Simulation summary

Cu3Pd3Sb2 (space group R-3m, rhombohedral), at 4 GPa
functional: r²SCAN
cell parameter a: 4.386 angstrom
c-axis lattice parameter: 21.69 angstrom
mass density: 10.39 g/cc
nearest-neighbor distance averaged over all atoms: 2.660 angstrom
⟨d⟩ from the Sb site to its 14 NNs: 2.874 angstrom

Sn2FeLa (space group Cmcm, orthorhombic)
functional: GGA-PBE
cell parameter a: 4.589 angstrom
b-axis lattice constant: 17.52 angstrom
c-axis lattice parameter: 9.683 angstrom